HSE06 hybrid DFT predicts that BaMnWO6 [P312] (+1% uniaxial strain along [11-20]) (remark: without LO-TO splitting) has a highest-frequency Γ mode without LO–TO splitting of 819 1/cm.
r2SCAN meta-GGA gives monoclinic ScAlO<sub>3</sub> [P2<sub>1</sub>/m] ((100)-plane biaxial strain: +3%) (remark: without LO-TO splitting) a highest-frequency Γ mode without LO–TO splitting of 790 1/cm.
HSE06+D3 predicts that HfAs2O6F2 [P-3m1] (on the lattice of HfP2O6F2) (remark: doubtful: two programs disagree under rVV10; without LO-TO splitting) has a highest-frequency Γ mode without LO–TO splitting of 1134 1/cm.
PET-OMat-S (machine-learned potential) predicts that LiScNiSi [F-43m] (-1.2% biaxial strain in the (001) plane) (remark: without LO-TO splitting) has a highest-frequency Γ mode without LO–TO splitting of 459 1/cm.
HSE06 hybrid DFT predicts that L21 MnFe<sub>2</sub>Si (under uniaxial strain of +1.5% in the [001] direction, other dimensions fixed) (remark: doubtful; without LO-TO splitting) has a highest-frequency Γ mode without LO–TO splitting of 480 1/cm.
r2SCAN meta-GGA gives Li2AgInCl6 [R3] (remark: without LO-TO splitting) a highest-frequency Γ mode without LO–TO splitting of 279 1/cm.
PET-OMat-S (machine-learned potential) predicts that monoclinic TaV<sub>2</sub>N [C2/m] (remark: without LO-TO splitting) has a highest-frequency Γ mode without LO–TO splitting of 683 1/cm.
DFT (PBEsol) predicts that Cr3Al [Fm-3m] (remark: doubtful; without LO-TO splitting) has a highest-frequency Γ mode without LO–TO splitting of 384 1/cm.
MACE-MPA-0 (machine-learned potential) gives monoclinic Ni<sub>4</sub>InSb [C2/m] (lattice parameters set to Ni<sub>4</sub>AgSb values) (remark: without LO-TO splitting) a highest-frequency Γ mode without LO–TO splitting of 256 1/cm.
r2SCAN meta-GGA predicts that tetragonal ZnInAlS<sub>4</sub> [I-4] (remark: without LO-TO splitting) has a highest-frequency Γ mode without LO–TO splitting of 446 1/cm.
PET-MAD-S 1.6 (machine-learned potential) predicts that trigonal KMgSbCl<sub>6</sub> [P312] (remark: without LO-TO splitting) has a highest-frequency Γ mode without LO–TO splitting of 287 1/cm.
PET-OMat-S (machine-learned potential) predicts that hexagonal ZrNi<sub>2</sub>Ag<sub>3</sub> [P6/mmm] (lattice parameters set to ZrNi<sub>2</sub>Zn<sub>3</sub> values) (remark: without LO-TO splitting) has a highest-frequency Γ mode without LO–TO splitting of 424 1/cm.